DFT results

BiMg3N in Pm-3m, #221 by r²SCAN => ΔHf -0.6 eV/atom
ordered Sn0.4Ge0.6Se0.4Te0.2S0.4 in Cm, #8 by r²SCAN => ΔHf -0.2 eV/atom
Cl6Cs3In in R-3, #148 by vdW-DF3-opt1 => ΔHf -1.9 eV/atom
LaLu2NO2 in P-3m1, #164 by HSE (remark: doubtful: it includes the strain energy of another functional's geometry) => ΔHf -2.6 eV/atom
ordered CaAuAgSi0.5Ge1.5 in C2, #5 by PET-MAD-S 1.6 (machine-learned potential) => ΔHf -0.4 eV/atom
IrPt3 in I4/mmm, #139 by GGA-PBEsol => ΔHf 0.1 eV/atom
MgHg3S3Te in Pmn21 by r²SCAN-L (remark: doubtful: it includes the strain energy of another functional's geometry) => ΔHf -0.5 eV/atom
Pd6Ge2S in P-62m by r²SCAN => ΔHf -0.4 eV/atom